DFT results

r2SCAN+rVV10 predicts that a surface Si atom (bonded to 3 Si, and to C of the adsorbate; 2.0 Å below the adsorbate-free surface's top heavy atom) beside reacted InMe3 (split into C2H6ClIn (with Cl from the slab, with no bond to the surface) and CH3 (on Si)) on Si(111), with one Cl on each top Si atom (coverage 0.87 per nm²) (remark: other products may be lower) has a bond length d(Si-Si) of 2.36 Å and a d(Si–C_ads) of 1.88 Å.
r2SCAN+rVV10 gives a surface Si atom (bonded to Si and 4 Ti, and to Hf of the adsorbate; level with the adsorbate-free surface's top heavy atom; one of 2 alike) beside intact adsorbed HfI4 on bare (001) surface of C54-TiSi2 (coverage = 0.64/nm2) (remark: the thin slab distorts; the surface is metastable, as it has a lower form) a bond length d(Si-Si) of 2.47 Å, a shortest Si–Ti bond length of 2.57 Å, a length of the longest silicon–titanium bond of 2.81 Å and a d(Si–Hf_ads) of 2.59 Å.